| formula | space group | functional | remark | highest Γ-point phonon frequency [1/cm] |
|---|---|---|---|---|
| cubic ErOH | F-43m | MACE-MPA-0 (machine-learned potential) | without LO-TO splitting | 998 |
| trigonal ordered Cd0.125Hg0.875S0.75Se0.25 | P3m1 | Stillinger-Weber (force field) | without LO-TO splitting | 363 |
| rhombohedral ordered Rb0.8Na0.2H | R-3m | SevenNet-0 (machine-learned potential) | without LO-TO splitting | 569 |
| monoclinic RbHSe | P21/m | PET-MAD-S 1.6 (machine-learned potential) | without LO-TO splitting | 2377 |